First-principles data

Formula & Symmetry & Case & Functional & Remark & Highest-frequency Γ mode without LO–TO splitting [1/cm] \\
\hline
Hg2ZnTe3 & Immm & - & SevenNet-0 (machine-learned potential) & without LO-TO splitting & 101 \\
trigonal Sb$_3$Al$_5$N$_7$P & #156 & - & PET-OMAD-S (machine-learned potential) & without LO-TO splitting & 730 \\
monoclinic Ge$_3$Si & #11 & +1% equibiaxial strain in (001) & CHGNet 0.3.0 (machine-learned potential) & without LO-TO splitting & 364 \\
cubic WCo$_7$ & #225 & - & EAM (force field) & without LO-TO splitting & 313 \\
hexagonal Hf$_4$CrC$_2$Te & #187 & - & PET-OMat-S (machine-learned potential) & without LO-TO splitting & 535 \\
tetragonal Pt$_4$Co$_4$Ge & #139 & - & PBEsol & without LO-TO splitting & 249 \\
BaRuAs & P4/nmm & - & r²SCAN+D3(BJ) & without LO-TO splitting & 270 \\
tetragonal ScFe$_2$AlO$_6$ & #123 & - & SevenNet-l3i5 (machine-learned potential) & without LO-TO splitting & 709 \\
rhombohedral Sc$_8$Ge$_4$TeSe$_3$ & #166 & - & PET-OMat-S (machine-learned potential) & without LO-TO splitting & 270 \\
cubic Al & #206 & - & r²SCAN & without LO-TO splitting & 360 \\
tetragonal Ti$_2$Ru$_2$Co$_2$ZnAl & #115 & - & PBEsol & without LO-TO splitting & 370 \\
rhombohedral AsInS$_2$ & #160 & - & PBEsol & without LO-TO splitting & 280 \\